[r2SCAN meta-GGA] NbRh in Pmma: reflectivity (450 nm) = 60 %, reflectivity (550 nm) = 61 %, reflectivity (633 nm) = 62 %, reflectivity (650 nm) = 62 %
[r2SCAN meta-GGA] PtCuIn4 in P4/mmm: reflectivity (450 nm) = 71 %, reflectivity (550 nm) = 60 %, reflectivity (633 nm) = 62 %, reflectivity (650 nm) = 64 %
[r2SCAN meta-GGA] Cu2AgSn in Fm-3m: reflectivity (450 nm) = 62 %, reflectivity (550 nm) = 62 %, reflectivity (633 nm) = 54 %, reflectivity (650 nm) = 53 %
[r2SCAN+rVV10] BiSnSe in Cm: reflectivity (450 nm) = 59 %, reflectivity (550 nm) = 56 %, reflectivity (633 nm) = 57 %, reflectivity (650 nm) = 57 %
[r2SCAN meta-GGA] MnFeRuSi in F-43m: reflectivity (450 nm) = 52 %, reflectivity (550 nm) = 51 %, reflectivity (633 nm) = 51 %, reflectivity (650 nm) = 50 %
[r2SCAN meta-GGA] NiPd3Ge2 in Ibam: reflectivity (450 nm) = 50 %, reflectivity (550 nm) = 52 %, reflectivity (633 nm) = 57 %, reflectivity (650 nm) = 59 %
[r2SCAN meta-GGA] Fe4CoGa in P4/mmm: reflectivity (450 nm) = 51 %, reflectivity (550 nm) = 55 %, reflectivity (633 nm) = 55 %, reflectivity (650 nm) = 55 %
[r2SCAN meta-GGA] SrTiPt2Zn in I-4m2: reflectivity (450 nm) = 52 %, reflectivity (550 nm) = 42 %, reflectivity (633 nm) = 49 %, reflectivity (650 nm) = 50 %
[r2SCAN meta-GGA] Sr2Ag3ZnGa4 in P-4m2: reflectivity (450 nm) = 63 %, reflectivity (550 nm) = 68 %, reflectivity (633 nm) = 71 %, reflectivity (650 nm) = 72 %
[r2SCAN meta-GGA] PaRuZn2 in P21/m: reflectivity (450 nm) = 51 %, reflectivity (550 nm) = 53 %, reflectivity (633 nm) = 57 %, reflectivity (650 nm) = 58 %
[r2SCAN+rVV10] Y2Se5 in Cmcm: reflectivity (450 nm) = 21 %, reflectivity (550 nm) = 61 %, reflectivity (633 nm) = 66 %, reflectivity (650 nm) = 67 %
[r2SCAN meta-GGA] LaScAgAl in F-43m: reflectivity (450 nm) = 50 %, reflectivity (550 nm) = 42 %, reflectivity (633 nm) = 49 %, reflectivity (650 nm) = 51 %
[r2SCAN meta-GGA] Ba2PtZn6 in P-3m1: reflectivity (450 nm) = 59 %, reflectivity (550 nm) = 64 %, reflectivity (633 nm) = 63 %, reflectivity (650 nm) = 64 %
[r2SCAN meta-GGA] BaCaCuSi3 in Fmmm: reflectivity (450 nm) = 41 %, reflectivity (550 nm) = 41 %, reflectivity (633 nm) = 36 %, reflectivity (650 nm) = 36 %
[r2SCAN meta-GGA] Au6Ge2Bi in C2/m: reflectivity (450 nm) = 74 %, reflectivity (550 nm) = 76 %, reflectivity (633 nm) = 77 %, reflectivity (650 nm) = 77 %
[r2SCAN meta-GGA] V2MoRh3 in P4/mmm: reflectivity (450 nm) = 66 %, reflectivity (550 nm) = 67 %, reflectivity (633 nm) = 66 %, reflectivity (650 nm) = 65 %
[r2SCAN meta-GGA] La2Mg4RhIr in Amm2: reflectivity (450 nm) = 52 %, reflectivity (550 nm) = 53 %, reflectivity (633 nm) = 51 %, reflectivity (650 nm) = 51 %
[r2SCAN+U+rVV10] MnSbF2 in R-3m: reflectivity (450 nm) = 58 %, reflectivity (550 nm) = 53 %, reflectivity (633 nm) = 36 %, reflectivity (650 nm) = 59 %
[r2SCAN meta-GGA] TiNiCuZn in F-43m: reflectivity (450 nm) = 46 %, reflectivity (550 nm) = 52 %, reflectivity (633 nm) = 50 %, reflectivity (650 nm) = 48 %
[r2SCAN meta-GGA] TaRhCu in Imm2: reflectivity (450 nm) = 52 %, reflectivity (550 nm) = 50 %, reflectivity (633 nm) = 51 %, reflectivity (650 nm) = 51 %
[r2SCAN meta-GGA] CrMn2B6 in Immm: reflectivity (450 nm) = 47 %, reflectivity (550 nm) = 49 %, reflectivity (633 nm) = 51 %, reflectivity (650 nm) = 52 %
[r2SCAN meta-GGA] Ca2AgZn5 in Cmcm: reflectivity (450 nm) = 73 %, reflectivity (550 nm) = 75 %, reflectivity (633 nm) = 77 %, reflectivity (650 nm) = 77 %
[r2SCAN meta-GGA] Pt9GaAl2 in P4/mmm: reflectivity (450 nm) = 68 %, reflectivity (550 nm) = 63 %, reflectivity (633 nm) = 61 %, reflectivity (650 nm) = 60 %
[r2SCAN meta-GGA] Ni4InSi in Pmc21: reflectivity (450 nm) = 45 %, reflectivity (550 nm) = 53 %, reflectivity (633 nm) = 58 %, reflectivity (650 nm) = 59 %
[r2SCAN meta-GGA] Ca2CuZn3Ga4 in P-4m2: reflectivity (450 nm) = 52 %, reflectivity (550 nm) = 54 %, reflectivity (633 nm) = 68 %, reflectivity (650 nm) = 69 %
[r2SCAN meta-GGA] CaPt6B4 in P-3m1: reflectivity (450 nm) = 38 %, reflectivity (550 nm) = 42 %, reflectivity (633 nm) = 52 %, reflectivity (650 nm) = 53 %
[r2SCAN meta-GGA] Mg3RhBi in Pmma: reflectivity (450 nm) = 54 %, reflectivity (550 nm) = 51 %, reflectivity (633 nm) = 54 %, reflectivity (650 nm) = 55 %
[r2SCAN meta-GGA] Pt5SiSb in P4/mmm: reflectivity (450 nm) = 59 %, reflectivity (550 nm) = 58 %, reflectivity (633 nm) = 57 %, reflectivity (650 nm) = 58 %
[r2SCAN meta-GGA] BaPdP in P213: reflectivity (450 nm) = 37 %, reflectivity (550 nm) = 39 %, reflectivity (633 nm) = 47 %, reflectivity (650 nm) = 46 %
[r2SCAN meta-GGA] SrZnIn2 in Cmcm: reflectivity (450 nm) = 65 %, reflectivity (550 nm) = 63 %, reflectivity (633 nm) = 60 %, reflectivity (650 nm) = 59 %
[r2SCAN meta-GGA] Ru2Sn3 in Pcca: reflectivity (450 nm) = 47 %, reflectivity (550 nm) = 49 %, reflectivity (633 nm) = 49 %, reflectivity (650 nm) = 49 %
[r2SCAN meta-GGA] Ta6Ni16Si7 G phase: reflectivity (450 nm) = 52 %, reflectivity (550 nm) = 56 %, reflectivity (633 nm) = 57 %, reflectivity (650 nm) = 55 %